Computed values

InGa6P7 (R3m) (at a pressure of 4 GPa) was studied in HSE06 hybrid DFT, where its theoretical band-gap energy equals 1.84 eV.
MgV4InN2 (P-6m2) was studied in MS-B86bl, where its electronic density of states near the Fermi level (within about 0.2 eV) equals 0.727 states/eV per atom.
Within rMS-RPBEl, Au5ZnAl2 (Cmmm) is found to have an electronic density of states near the Fermi level (within about 0.2 eV) of 0.199 states/eV per atom.
Within GGA-PBEsol, CaZr2TeO8 (Cmmm) (+3% (001) biaxial strain) is found to have a min. optical phonon freq. at Γ (imag. as negative) of 96.13 1/cm.
Within HSE06+D3, 1T-platinum disulfide (+3% biaxial strain parallel to (10-10), zero out-of-plane strain) is found to have a min. optical phonon freq. at Γ (imag. as negative) of 311.4 1/cm.
Within GGA-PBEsol, Na2H2S (C2/c) is found to have a polycrystalline shear modulus in the Voigt-Reuss-Hill approximation of 14.26 GPa, a VRH-averaged elastic modulus E of 36.78 GPa, a Poisson's ratio (Hill) of 0.290, a polycrystalline P-wave velocity of 5.106 km s⁻¹ and a transverse elastic wave velocity in the polycrystal of 2.778 km s⁻¹.
SrHe2TiF6 (Fm-3m) was studied in r2SCAN0, where its theoretical band-gap energy equals 8.34 eV.
Sn3Si5Ge8 (R3m) was studied in GGA-PBEsol, where its electronic density of states near the Fermi level (within about 0.4 eV) equals 0.098 states/eV per atom, its polycrystalline shear modulus in the Voigt-Reuss-Hill approximation equals 41.37 GPa, its VRH-averaged elastic modulus E equals 102.7 GPa, its single-crystal elastic constant C11 equals 123.2 GPa, its single-crystal elastic constant C12 equals 40.44 GPa and its single-crystal elastic constant C13 equals 32.09 GPa.
InGa3TlSb5 (R3m) was studied in GGA-PBEsol, where its formation energy equals -0.03 eV/atom.
lead metatantalate (P4/mmm) was studied in SOGGA, where its formation energy equals -2.53 eV/atom.
Within r2SCAN meta-GGA, Zn4Hg2Se4TeS (Cm) is found to have a min. optical phonon freq. at Γ (imag. as negative) of 16.31 1/cm.
Within HISS, Ni2TaPO7 (Cm) (remark: not the ground state) is found to have a theoretical band-gap energy of 5.88 eV.